We ran PBE0-D3(BJ)/SMD//B3LYP-D4 with 12 explicit outer waters on the aqueous equilibrium [Ru(OH)4(H2O)2] + NO3⁻ + H⁺ ⇌ [Ru(NO3)(OH)3(H2O)2] + H2O (ligand, in any protonation state: nitrate) (remark: not checked against measurements, and ωB97M-V/SMD's mean absolute error on binding constants is 2.5 log units) and found that its log K at 25 °C is 0.4.